First-principles data

gallium mononitride, pair made of As substituting for N and P substituting for N, charge +1, spin 1/2, about C1 symmetry, nucleus: Ga with 3 N at 1.92 to 1.93 Å and 1 P at 2.28 Å, 5.04 Å from the atom with the most spin by DD-PBE0 on HSE06 geometries (remark: the isotropic part lacks core polarization) → gallium-69 contact hyperfine constant 81.1 MHz, Ga-69 dipolar hyperfine constant A$_{dip}$ (A∥ = A$_{iso}$ + 2A_dip) 22.1 MHz
β-gallia (C2/m, monoclinic), Tc substituting for Ga, charge +1, spin 3/2, on the Ga site with 6 O at a mean 2.00 Å, about Cs symmetry, nucleus: Ga with 6 O at 1.91 to 2.13 Å, 3.14 Å from the atom with the most spin, mean of 2 alike by DFT-HSE06 (remark: the isotropic part lacks core polarization) → gallium-69 contact hyperfine constant 24.0 MHz, Ga-69 dipolar hyperfine constant A$_{dip}$ (A∥ = A$_{iso}$ + 2A_dip) 1.06 MHz